| crystal | space group | system | method | remark | result |
|---|---|---|---|---|---|
| clean Ru(0001) | - | N atom (bonded to H, and to 3 Ru of the surface) of intact adsorbed NH, coverage = 0.99/nm2 | r2SCAN on r2SCAN+rVV10 geometries | - | Bader charge of N (ground state) -1.10 e; Bader charge of N (with the core hole, counting its charge) -1.15 e; adsorbate's gain of Bader electrons with the core hole (which overstates the charge transfer) 0.85 |
| wurtzite GaN | - | sulfur on the nitrogen site neighboring the gallium vacancy, q = -2 | DFT-r2SCAN | - | Bader charge of N (mean over 3 atoms 2.5 Å from the defect's centre) -1.58 e; Bader charge of Ga (mean over 3 atoms 2.7 Å from the defect's centre) 1.52 e; Bader charge of Ga (one atom 3.1 Å from the defect's centre) 1.62 e; Bader charge of Ga (mean over 3 atoms 3.2 Å from the defect's centre) 1.61 e; Bader charge of Ga (one atom 3.3 Å from the defect's centre) 1.61 e; Bader charge of Ga (mean over 2 atoms 3.6 Å from the defect's centre) 1.62 e |
| wurtzite AlN | P63mc | C on Al's site, charge +1, atom: N with 1 C at 1.59 Å and 3 Al at 2.00 Å, 1.6 Å from the defect | DFT-r2SCAN | - | Bader charge of N (ground state) -1.86 e; change in the Bader charge of N (from the perfect crystal) 0.54 e |
| O-covered Ir(111) (0.25 ML, fcc sites, 2×2) | - | N atom (bonded to 2 C and Hf; one of 2 alike) of intact adsorbed Hf(NMe2)4, coverage = 0.98/nm2 | r2SCAN on r2SCAN+rVV10 geometries | - | Bader charge of N (ground state) -1.29 e; Bader charge of N (with the core hole, counting its charge) -1.19 e; adsorbate's gain of Bader electrons with the core hole (which overstates the charge transfer) 0.54; range of the initial-state N 1s shifts over the like atoms (highest less lowest) 0.11 eV |
| β-Si₃N₄ | - | native silicon interstitial, charge +2, atom: N with 4 Si at 1.79 to 2.06 Å, 2.1 Å from the defect | DFT-r2SCAN | - | Bader charge of N (ground state) -2.33 e; change in the Bader charge of N (from the perfect crystal) -0.02 e |
| corundum (Al₂O₃) | - | carbon on the aluminum site neighboring nitrogen on the oxygen site, charge -2, atom: N with 1 C at 1.22 Å and 3 Al at 1.91 to 2.10 Å, part of the defect | DFT-r2SCAN | - | Bader charge of N (ground state) -2.00 e |
| gaseous tetrakis(dimethylamido)tin (Sn(NMe2)4) | - | N atom (bonded to 2 C and Sn; one of 4 alike), in the isolated-molecule limit | r2SCAN on r2SCAN+rVV10 geometries | - | Bader charge of N (ground state) -1.28 e; Bader charge of N (with the core hole, counting its charge) -1.18 e |
| α-cristobalite SiO₂(101) slab with single (Q3) silanols at a coverage of 4.9 nm⁻² | - | N atom (in C6H19HfInN3O2; bonded to 2 C and Hf; one of 2 alike) of the adsorbed product of the step In-O-H* + Hf(NMe2)4 → In-O-Hf(NMe2)3* + HNMe2 (earlier: InMe3 binds at O-H and loses Me as CH4, then H2O replaces the grafted group's Me with OH, releasing CH4 (twice)), coverage = 0.61/nm2 | r2SCAN on r2SCAN+rVV10 geometries | the product may have lower forms | Bader charge of N (ground state) -1.34 e; Bader charge of N (with the core hole, counting its charge) -1.20 e; adsorbate's gain of Bader electrons with the core hole (which overstates the charge transfer) 0.08; range of the initial-state N 1s shifts over the like atoms (highest less lowest) 0.19 eV |